Cs3KHgSe3 [P-62c, No. 190] | PET-MAD, harmonic (on a structure that the potential relaxed and DFT didn't) | lowest optical phonon at Γ (negative if imaginary) by a learned potential: -42 cm⁻¹ | highest phonon at Γ without the LO shift by a learned potential: 183 cm⁻¹ | lowest phonon among the waves that double the cell (negative if imaginary) by a learned potential: -34 cm⁻¹ | most imaginary phonon (negative, or 0 if there is none) by a learned potential: -42 cm⁻¹ | top of the phonon spectrum by a learned potential: 192 cm⁻¹